DFT results

| Crystal | Space group | Theory | Result | experiment |
|---|---|---|---|---|
| NdIrP | I4_1md, No. 109 | DFT-PBEsol | Hubbard-I f-to-conduction-band excitation energy 4.7 eV | - |
| lithium yttrium tetrafluoride | I4_1/a, No. 88 | DFT-HSE06 | theoretical E_g^dir 10.42 eV | band gap 10.3 eV (scheelite, single crystal) |